Calculated properties

Crystal & System & Functional & Remark & Quadrupole coupling C_Q of ⁶⁷Zn [MHz] & Field-gradient asymmetry η \\
\hline
amorphous InGaZnO4 cooled from the melt at 270 K/ps & Zn atom (bonded to 4 O; 3.69 Å from the defect) at an O vacancy holding one H (charge +1; as H on metal; the missing O was bonded to 2 In, 1 Ga and 1 Zn; nearest metals Ga at 1.8 Å, Zn at 2.2 Å, In at 2.6 Å, In at 2.8 Å and Ga at 3.3 Å) & r2SCAN meta-GGA & such values missed their lab check; a learned potential made the glass & 25.0 & 0.68 \\